{"formula": "α-cristobalite SiO2(101) slab terminated with chlorine at 4.9 atoms/nm²", "case": "inhibitor layer of aniline (bound by aniline + Cl* → C6H6N* + HCl), slab cell with a surface area of 1.63 nm²", "xc": "rev-vdW-DF2//r²SCAN+rVV10", "remark": "r2SCAN+rVV10 missed its lab check on layers' densities and losses; this layer may not form", "reaction energy per additional molecule on increasing the coverage from 3.7 to 4.3 nm⁻² [eV]": -0.06, "reaction energy per additional molecule on increasing the coverage from 4.3 to 4.9 nm⁻² [eV]": -0.06}
{"formula": "clean TiN(100) surface", "case": "inhibitor layer of ethanethiol (bound by EtSH → C2H5S* + ½ H2), slab cell with a surface area of 1.78 nm²", "xc": "rev-vdW-DF2//r²SCAN+rVV10", "remark": "r2SCAN+rVV10 missed its lab check on layers' densities and losses", "reaction energy per additional molecule on increasing the coverage from 0 to 0.6 nm⁻² [eV]": -1.21, "reaction energy per additional molecule on increasing the coverage from 0.6 to 1.1 nm⁻² [eV]": -1.23, "reaction energy per additional molecule on increasing the coverage from 1.1 to 1.7 nm⁻² [eV]": -1.23, "reaction energy per additional molecule on increasing the coverage from 1.7 to 2.2 nm⁻² [eV]": -1.22, "reaction energy per additional molecule on increasing the coverage from 2.2 to 3.4 nm⁻² [eV]": -1.18, "reaction energy per additional molecule on increasing the coverage from 3.4 to 3.9 nm⁻² [eV]": -1.16}
{"formula": "adsorbate-free Cu(100) surface", "case": "ordered monolayer of the thiol C8H18S (R-SH → RS* + ½ H2, R = octyl)", "xc": "r²SCAN+rVV10 on rev-vdW-DF2 geometries", "remark": "not checked against measurements; without the metal adatoms that real thiolates bind; a small difference, which magnifies errors", "energy change per molecule added on taking the packing density from 3.94 to 4.51 per nm² (negative if energy is released) [eV]": -2.0, "energy change per molecule added on taking the packing density from 4.51 to 5.26 per nm² (negative if energy is released) [eV]": -2.1}
{"formula": "non-crystalline HfO2 with 6.7 surface OH groups per square nanometer", "case": "inhibitor layer of 2,2,6,6-tetramethyl-3,5-heptanedione (enol) (bound by Hthd + OH* → C11H19O2* + H2O), slab cell with a surface area of 1.19 nm²", "xc": "optB88-vdW//r²SCAN+rVV10", "remark": "r2SCAN+rVV10 missed its lab check on layers' densities and losses; one patch of a glass that a learned potential made", "reaction energy per additional molecule on increasing the coverage from 0 to 0.8 nm⁻² [eV]": -0.99, "reaction energy per additional molecule on increasing the coverage from 0.8 to 1.7 nm⁻² [eV]": -1.06, "reaction energy per additional molecule on increasing the coverage from 1.7 to 2.5 nm⁻² [eV]": 1.71}
{"formula": "clean α-Al2O3(0001) surface", "case": "ordered monolayer of the thiol C6HF5S (R-SH → RS* + H*, R = pentafluorophenyl, H* on a surface anion)", "xc": "rev-vdW-DF2", "remark": "not checked against measurements; a small difference, which magnifies errors", "energy change per molecule added on taking the packing density from 2.56 to 3.41 per nm² (negative if energy is released) [eV]": -1.4}
{"formula": "W(110) (clean surface)", "case": "inhibitor layer of HCOOH (bound by HCOOH → CHO2* + ½ H2), slab cell with a surface area of 1.48 nm²", "xc": "optB88-vdW//r²SCAN+rVV10", "remark": "r2SCAN+rVV10 missed its lab check on layers' densities and losses; its electronic state is in doubt; the full layer is bonded otherwise than a lone molecule", "reaction energy per additional molecule on increasing the coverage from 6.7 to 7.4 nm⁻² [eV]": -1.03, "reaction energy per additional molecule on increasing the coverage from 7.4 to 8.1 nm⁻² [eV]": -0.19}
{"formula": "Ru(0001) (clean surface)", "case": "inhibitor layer of hexamethyldisilazane (bound by SiMe3(NHSiMe3) → Si2C6H18N* + ½ H2), slab cell with a surface area of 1.57 nm²", "xc": "r²SCAN+rVV10", "remark": "this method missed its lab check on layers' densities and losses", "reaction energy per additional molecule on increasing the coverage from 0 to 0.6 nm⁻² [eV]": -1.51, "reaction energy per additional molecule on increasing the coverage from 0.6 to 1.3 nm⁻² [eV]": -1.23, "reaction energy per additional molecule on increasing the coverage from 1.3 to 1.9 nm⁻² [eV]": -1.12}